At the DFT-r2SCAN level, BiCuZrS4 [Imma] shows an electron density of states mass of 0.39 m_e, an effective density of conduction states at 300 K of 6.2e+18 per cm³, a distance to the next conduction band of 0.78 eV, a hole mass of 0.63 m_e, a hole density of states mass of 1.1 m_e and an effective density of valence states at 300 K of 2.9e+19 per cm³. According to r2SCAN+rVV10, U2O2IBr [P4mm] has an electron density of states mass of 2.7 m_e, an effective density of conduction states at 300 K of 1.1e+20 per cm³, a distance to the next conduction band of its spin of 0.01 eV, a hole mass of 12 m_e, a hole density of states mass of 11 m_e and an effective density of valence states at 300 K of 9.7e+20 per cm³. According to DFT-r2SCAN, SrAgF₄ [C2/m] has an electron density of states mass of 22 m_e, an effective density of conduction states at 300 K of 2.6e+21 per cm³, a distance to the next conduction band of its spin of 3.36 eV, a hole mass of 17 m_e, a hole density of states mass of 14 m_e and an effective density of valence states at 300 K of 1.3e+21 per cm³. At the DFT-r2SCAN level, Sm(BH₄)₃ [Fm3̄c] shows an electron density of states mass of 3.6 m_e, an effective density of conduction states at 300 K of 1.7e+20 per cm³, a distance to the next conduction band of 0.00 eV, a hole mass of 1.2 m_e, a hole density of states mass of 2.8 m_e and an effective density of valence states at 300 K of 1.2e+20 per cm³.